- tetragonal Fe3Pt4Cu (P4/mmm): r²SCAN total magnetic moment per atom 1.42 μB per atom
- trigonal InSbSi2Te6 (P312): r²SCAN+rVV10 total magnetic moment per atom 0.00 μB per atom
- tetragonal potassium orthovanadate (K3VO4) (I-42m): r²SCAN+rVV10 total magnetic moment per atom 0.00 μB per atom
- tetragonal Nb8Rh23Ag (P4/mmm): r²SCAN total magnetic moment per atom 0.00 μB per atom
- orthorhombic Mn3Al2B2 (Cmmm): r²SCAN total magnetic moment per atom 0.00 μB per atom
- monoclinic BaPbO2 (C2/c): vdW-DF-cx total magnetic moment per atom 0.00 μB per atom
- monoclinic Pd3Au13 (C2/m): r²SCAN total magnetic moment per atom 0.00 μB per atom
- tetragonal ThPd5Al2 (I4/mmm): r²SCAN total magnetic moment per atom 0.00 μB per atom
- tetragonal Zr3Cu4Ge6 (I4/mmm): r²SCAN total magnetic moment per atom 0.00 μB per atom
- cubic Sc3MgPt2 (Fd-3m): r²SCAN total magnetic moment per atom 0.00 μB per atom
- orthorhombic Sr2Pt2Sn (Fdd2): r²SCAN total magnetic moment per atom 0.00 μB per atom
- monoclinic CuHgF5 (C2/m): r²SCAN total magnetic moment per atom 0.00 μB per atom
- monoclinic Sr7Cu16ZnO24 (Cm): r²SCANh total magnetic moment per atom 0.00 μB per atom
- Sr7CaMnTi7O24 (R3m): r²SCAN+U+rVV10 total magnetic moment per atom 0.00 μB per atom
- orthorhombic NbMo (Cmmm): r²SCAN total magnetic moment per atom 0.00 μB per atom
- cubic Ta7Mo (Im-3m): r²SCAN total magnetic moment per atom 0.00 μB per atom
- orthorhombic La2Pt3Ge (Pmm2): r²SCAN+rVV10 total magnetic moment per atom 0.00 μB per atom
- Sb4Te3 (R-3m): r²SCAN+D4 total magnetic moment per atom 0.00 μB per atom
- Y7WSi8O28 (P1): r²SCAN0 (remark: the magnetic order is undecided) total magnetic moment per atom 0.07 μB per atom
- Ag2MgGeO4 (I-4): r²SCAN total magnetic moment per atom 0.00 μB per atom
- triclinic Ba4TiN4 (P-1): r²SCAN total magnetic moment per atom 0.00 μB per atom
- cubic ordered In0.875Al0.125Sb (F-43m): r²SCAN+rVV10 total magnetic moment per atom 0.00 μB per atom
- monoclinic Sc3SeS2 (C2/m): r²SCAN+rVV10 total magnetic moment per atom 0.00 μB per atom
- orthorhombic BaZn(CN2)2 (Pbca): r²SCAN+rVV10 total magnetic moment per atom 0.00 μB per atom